Cs2PtI2Br4 in I4/mmm, no. 139 by r2SCAN+rVV10 -> nearest neighbours (Pt–Br) 2.49 Å, nearest neighbours (Pt–I) 2.69 Å, nearest neighbours (Cs–Br) 3.80 Å
Sc2CoCu in P4/mmm by DFT-r2SCAN -> nearest neighbours (Sc–Co) 2.77 Å, nearest neighbours (Sc–Cu) 2.77 Å
ordered AlAs0.5P0.5 in I-42d, no. 122 by DFT-r2SCAN -> nearest neighbours (Al–P) 2.38 Å, nearest neighbours (Al–As) 2.45 Å
TaNiRuPt intermetallic in Pmmm, no. 47 by DFT-r2SCAN -> nearest neighbours (Ni–Pt) 2.65 Å, nearest neighbours (Ta–Ru) 2.65 Å
Ba4Zn2In intermetallic in R-3m, no. 166 by DFT-r2SCAN -> nearest neighbours (Ba–In) 3.55 Å, nearest neighbours (Ba–Zn) 3.56 Å
NiCu5Al6 in Cmmm by DFT-r2SCAN -> nearest neighbours (Ni–Al) 2.50 Å, nearest neighbours (Cu–Al) 2.53 Å
Rb3LaAc2Se6 in C2/m by r2SCAN+rVV10 -> nearest neighbours (La–Se) 3.04 Å, nearest neighbours (Ac–Se) 3.11 Å, nearest neighbours (Rb–Se) 3.46 Å
Sr2Pt4As2P in I-4m2, no. 119 by DFT-r2SCAN -> nearest neighbours (Pt–P) 2.35 Å, nearest neighbours (Pt–As) 2.47 Å, nearest neighbours (Sr–P) 3.17 Å
TlCrTiCl6 in C2/c by r2SCAN+U+rVV10 -> nearest neighbours (Ti–Cl) 2.36 Å, nearest neighbours (Cr–Cl) 2.39 Å, nearest neighbours (Tl–Cl) 3.14 Å
Li2CuAs2 (lithium copper arsenide) in C2/m, no. 12 by DFT-r2SCAN -> nearest neighbours (Cu–As) 2.40 Å, nearest neighbours (Li–As) 2.67 Å
PdAu intermetallic in P2/m, no. 10 by DFT-r2SCAN -> nearest neighbours (Pd–Au) 2.81 Å
CaPdPtGa5 in Imm2 by DFT-r2SCAN -> nearest neighbours (Pd–Ga) 2.41 Å, nearest neighbours (Pt–Ga) 2.44 Å, nearest neighbours (Ca–Pt) 3.21 Å